| Formula | Symmetry | System | Functional | Result |
|---|---|---|---|---|
| Cs2CaCd2O4 (cesium calcium cadmium oxide) | C2/m, no. 12 | neutral interstitial Cd, supercell size: 27 atoms | hybrid DFT (HSE06) | theoretical largest energy gap near the Fermi level 2.188 eV; theoretical E_LUMO − E_HOMO 2.188 eV |
| intermetallic TaIr3Al2 | P4/mmm, no. 123 | neutral Ir vacancy (13-fold site), supercell size: 24 atoms | DFT (PBEsol) | near-Fermi-level density of states (DOS, window half-width ≈ 0.4 eV) 0.347 states/eV per atom |
| HgKSnTe4Tl | I222, no. 23 | - | DFT (PBEsol) | polycrystalline longitudinal sound velocity 2.389 km/s; polycrystalline transverse sound velocity 1.355 km/s; Debye temperature from elastic constants 141.4 K |
| O5SiV2 | I41/amd, no. 141 | Zr dopant on a vanadium site, substitution level 1/8 | DFT (PBEsol) | substitutional energy -2.29 eV |
| Ga2AsSb | Pmn21 | Al substituting for Ga (site 3 of 4), 1 in 16 | r2SCAN+D3(BJ)-ATM | substitutional energy -0.15 eV |
| intermetallic Cs5CuBi2 | R-3m, no. 166 | - | PET-OMat-S (machine-learned potential) | G_VRH 3.94 GPa; polycrystalline Young's modulus (Hill) 10.48 GPa; elastic stiffness coefficient c11 18.36 GPa; elastic stiffness coefficient c12 9.16 GPa; elastic stiffness coefficient c13 3.02 GPa; elastic stiffness coefficient c33 26.36 GPa |
| Zr3S (zirconium sulfide) | P1, no. 1 | neutral Zr vacancy (13-fold site), 32-atom supercell, S-rich conditions | DFT (r2SCAN) | E_form 0.57 eV |
| intermetallic Sc2ZrAl6 | P6/mmm, no. 191 | Hf dopant on a Zr site, substitution level 1/6 | DFT (PBEsol) | near-Fermi-level density of states (DOS, window half-width ≈ 0.4 eV) 0.378 states/eV per atom |
| FeCo4 | I4/m | (100) surface, 9.4 Å film | PBEsol+DMFT | largest long-lived d-shell local moment in the paramagnetic state 2.656 μB; maximum equal-time d-shell moment 2.844 μB |
| MgZrTa2O8 (magnesium zirconium tantalum oxide) | P2, no. 3 | F dopant on an O site (site 2 of 4), substitution level 1/16 | hybrid DFT (HSE06) | theoretical largest energy gap near the Fermi level 4.089 eV; theoretical E_LUMO − E_HOMO 1.282 eV; total magnetic moment per cell 1 μB |
| Zr3TiC2Sn2 | P3m1 | neutral Zr vacancy (site 2 of 3), 32-atom cell | DFT (r2SCAN) | average displacement of first-nearest-neighbor atoms away from the defect site 0.113 Å; maximum host-atom displacement 0.113 Å |
| (010) In5P2Sb3 surface | Immm, no. 71 | 5.8 Å thick film | DFT (r2SCAN) | surface energy σ 0.31 J/m2 |